{"formula": "YZnInTe3", "sg": "Pnma", "xc": "r²SCAN+rVV10", "conduction-band effective mass [m0]": 0.50}
{"formula": "MnCm₆Si₂S₁₄", "sg": "P3, No. 143", "xc": "r2SCAN meta-GGA", "conduction-band effective mass [m0]": 1.70}
{"formula": "BiAgBaTe₃", "sg": "P2₁/m, No. 11", "xc": "r²SCAN+rVV10", "conduction-band effective mass [m0]": 0.29}
{"formula": "InMgF₃", "sg": "Pm3̄m, No. 221", "xc": "r2SCAN meta-GGA", "conduction-band effective mass [m0]": 0.42}
{"formula": "C₁₇H₁₀Br₂O₄S", "sg": "P1̄, No. 2", "xc": "r²SCAN+rVV10", "conduction-band effective mass [m0]": 7.10}
{"formula": "In₃Sc₂YSe₆", "sg": "C2/m, No. 12", "xc": "r²SCAN+rVV10", "conduction-band effective mass [m0]": 0.99}
{"formula": "LaWN3", "sg": "R3m", "xc": "r2SCAN meta-GGA", "conduction-band effective mass [m0]": 0.57}
{"formula": "Sm₂CoS₂O₁₄Te₂", "sg": "P1̄, No. 2", "xc": "r²SCAN+U", "conduction-band effective mass [m0]": 23.00}
{"formula": "Tl₂BaSe₂O₆", "sg": "R3̄m, No. 166", "xc": "r²SCAN+rVV10", "conduction-band effective mass [m0]": 0.90}
{"formula": "ScMgLiBr₆", "sg": "P3̄1c, No. 163", "xc": "r²SCAN+rVV10", "conduction-band effective mass [m0]": 5.60}
{"formula": "CaBaPBr", "sg": "R3m, No. 160", "xc": "r²SCAN+rVV10", "conduction-band effective mass [m0]": 0.50}
{"formula": "Cs2ZrBi2", "sg": "Ibam", "xc": "r²SCAN+rVV10", "conduction-band effective mass [m0]": 3.00}